Calculated properties

The band of the Si-O stretch of OH bonded to Si (mixed with the bend of OH bonded to Si; motion of the slab's own bonds; 5 modes per cell) at the reacting site before the step O-H* + HfCp(NMe2)3 → O-Hf(NMe2)3* + CpH on α-cristobalite SiO2(101) with 4.9 single silanols per nm² (1.6 nm² cell) was studied in r2SCAN+rVV10 (remark: such values missed their lab check in r2SCAN+rVV10), where its ω_harm (intensity-weighted mean) equals 915 cm^-1 and its harmonic frequency of the deuterated isotopologue (D replacing H) equals 873 cm^-1. An ordered monolayer of the carboxylic acid C13H26O2 (R-COOH → RCOO* + H*, R = dodecyl, H* on a surface anion) on bare monoclinic ZrO2(001) was studied in rev-vdW-DF2 (remark: not checked against measurements; the surface may rebuild to a lower form; a small difference, which magnifies errors; at one density or more, includes a rearrangement of the surface), where its reaction energy ΔEr per molecule inserted into the monolayer (from 2.48 to 3.73 molecules/nm², negative if downhill) equals -3.1 eV. Within r2SCAN meta-GGA, a free-standing (0001) nanofilm (thickness 1.76 nm) of niobium disilicide [P6₂22] (8 atomic layers) is found to have a density of states at the Fermi level of 0.578 states/(eV atom). Zn grain-boundary diffusion in fcc Ir along the Σ5 (210)[001] symmetric tilt boundary was studied in DFT (PBEsol) (remark: the same calculation in r2SCAN missed its lab check), where its substitutional Zn energy relative to the most stable Zn site there equals 0.00 eV, its ΔE(Zn_Ir–V_Ir) vs. the lowest-energy Zn configuration there equals 1.11 eV and its Zn interstitial(cy) energy relative to the Zn ground-state configuration there equals 0.73 eV. a freestanding corundum-type Al₂O₃ (α phase, R3̄c) nanosheet with (112̄0) faces and a thickness of 6 cation layers (indexed on a 4.8 × 4.8 × 13.0 Å cell, with 1 × (3 O replaced by 2 N) on each face per 36 Å² cell) was studied in r2SCAN+rVV10 (remark: not checked against measurements), where its effective coordination number (ECoN) of cation layer 1, counted from the surface (average of the two surfaces) equals 4.4, its effective coordination number (ECoN) of cation layer 2, counted from the surface (average of the two surfaces) equals 5.5 and its effective coordination number (ECoN) of cation layer 3, counted from the surface (average of the two surfaces) equals 5.8. Intact adsorbed 1,3-dimethylimidazol-2-ylidene on Si(100)-(2×1) slab with one OH at the same end of every dimer in a row and one H at the opposite end (coverage 0.85 per nm²) was studied in r2SCAN on r2SCAN+rVV10 geometries (remark: the surface is metastable, as it has a lower form; at best metastable, as a reacted form is lower), where its adsorbate-induced vacuum level shift relative to the adsorbate-free surface equals -1.22 eV. Within r2SCAN on r2SCAN+rVV10 geometries, one triplet O2 molecule in amorphous GeSe2 (at one cell's bottleneck, centred 2.06 Å from the nearest atom of the undisturbed glass, closest contact O to Se 2.94 Å) (remark: not checked against measurements; a learned potential made the glass; the search can miss sites where the gas takes an electron or reacts) is found to have a gas permeation barrier, taken as the maximum insertion energy along the easiest path through the glass with respect to the free gas of 0.65 eV and a diffusion activation energy ED (maximum along the most favourable pathway through the glass, measured from the most stable site) of 0.68 eV. Within HSE06 hybrid DFT, C on Si's site next to interstitial C in 4H-SiC [P63mc] (4H polytype, charge +1, spin 1/2, on the quasi-cubic site of Si, about Cs symmetry) is found to have a N↑ − N↓ summed over all C atoms of 0.81 electrons and a N↑ − N↓ summed over all Si atoms of 0.19 electrons.